Simulation summary

crystal; space group; functional; mean distance between the indium site and the 4 closest atoms [Å]
B1 Ga2 In1 N4; Pm; DFT-PBEsol; 2.092
In10P8SbAs; Pm; DFT-PBE; 2.623
Al2 In2 N3 P1; Pm; DFT-PBEsol; 2.240
Al1 In3 N4; Cm; DFT-PBEsol; 2.141
Ga5 In1 N6; Cm; DFT-PBEsol; 2.109
Cd1 Cl1 In1 S2; P2/m; DFT (LDA); 2.520
Al2 In1 N3; Cm; DFT-PBE; 2.125
In6P3AsSb2; Pm; DFT-PBEsol; 2.656